Calculated properties

Task: estimate the PBEsol on HSE06 geometries result for Ge at the Si position adjacent to B at the C position in 4H-silicon carbide (4H polytype, charge 0, spin 1/2, on the hexagonal site of Si and the quasi-cubic site of C, about C1 symmetry, nucleus: Si with 3 C at 1.89 to 1.90 Å and 1 B at 1.91 Å, 1.91 Å from the atom with the most spin, mean of 2 alike).
Answer: net spin on the atom (in its Voronoi cell) 0.005 electrons

Task: estimate the HSE06 on r²SCAN geometries result for an O atom (bonded to 3 In and 1 Zn; 3.51 Å from the defect) (the lower in coupling of 2 such) at an O vacancy holding one H (charge -1; as H on metal; the missing O was bonded to 3 In; nearest metals In at 1.8 Å, In at 2.1 Å, In at 2.7 Å, In at 3.5 Å and In at 3.6 Å) in amorphous In-Zn mixed oxide with a molar In-to-Zn ratio of 2:1 (remark: such values missed their lab check; a learned potential made the glass; it may ionize in a larger cell; metals trap two of the electrons, and in HSE06 such forms are almost never as stable as charge +1).
Answer: quadrupole coupling C_Q of ¹⁷O 1.76 MHz

Q: What does LAK on r²SCAN geometries give for an O atom (bonded to 2 In, 1 Ga and 1 Zn; 3.90 Å from the defect) at interstitial H (charge -1; as a hydroxyl; nearest metals Zn at 2.5 Å, Zn at 2.5 Å, Ga at 2.6 Å, Ga at 2.6 Å and Ga at 2.9 Å) in amorphous In-Ga-Zn-O (In:Ga:Zn = 1:2:1) (remark: such values missed their lab check; a learned potential made the glass; metals trap two of the electrons, and in HSE06 such forms are almost never as stable as charge +1; includes a lasting rearrangement of the glass)?
A: The quadrupole coupling C_Q of ¹⁷O is 3.09 MHz.

Task: estimate the PBEsol + Kubo-Greenwood result for a-Ti$_{60}$Al$_{15}$O$_{25}$ (melt-quenched, atoms at rest) (remark: the same calculation in r2SCAN missed its lab check on glasses; a learned potential made the glass).
Answer: residual resistivity 223 μΩ cm

Q: What does binary-encounter-Bethe (BEB) theory on G0W0 levels//ωB97X-D3(BJ) give for gaseous BMe2(OtBu) (name: (tert-butoxy)dimethylborane) (remark: this method missed its lab check)?
A: The peak total electron-impact ionization cross section is 21.5 Å².

Q: What does r2SCAN give for an O atom (bonded to 2 In and 1 Ga; 2.77 Å from the defect) at an O vacancy holding one H (charge -1; as H on metal; the missing O was bonded to 2 In and 1 Ga; nearest metals In at 1.6 Å, In at 2.1 Å, Ga at 2.4 Å, Zn at 3.6 Å and In at 3.9 Å) in amorphous In-Ga-Zn oxide (In:Ga:Zn = 10:1:1) (remark: not checked against measurements; a learned potential made the glass; it may ionize in a larger cell; metals trap two of the electrons, and in HSE06 such forms are almost never as stable as charge +1; without the cell's charged background, about 0.2 eV higher per unit of positive charge; with the core hole its sign may differ)?
A: The initial-state O 1s binding-energy shift (relative to its element's mean in the defect-free film) is -0.06 eV and the initial-state O 1s binding-energy shift (relative to the same atom without the defect) is -0.04 eV.

Task: estimate the r²SCAN-D4//ωB97X-D3(BJ) result for the gas-phase proton-transfer reaction BCl$_3$ + PH$_3$ → BCl$_2$PH$_2$ + HCl.
Answer: reaction enthalpy at 298 K 58.0 kJ/mol

Q: What does TASK on r²SCAN+rVV10 geometries give for ferroelectric t-PbZr$_{0.5}$Ti$_{0.5}$O$_3$(001) (P4mm) between (001)-oriented rhodium plates with no voltage across them (17 cation planes thick, ending in (Zr,Ti)O2, ordered alloy, fcc Rh strained to fit the film, abrupt single-domain model) (remark: the same calculation in r2SCAN+rVV10 missed its lab check; the electrode is strained by up to 6.0%; includes any change in the interface's bonding)?
A: The change in the electron barrier on polarization switching (pointing away from the electrode minus toward it) is 1.11 eV.